Calculated properties

With r²SCAN+rVV10, we obtain for a gold dopant on a lead site (Au_Pb) in galena (PbS) (space group Fm-3m, no. 225) a nearest-neighbour Au–S distance, charge state -1 of 2.33 Å and a magnitude of the Au displacement from its lattice site for defect charge -1 of 1.42 Å.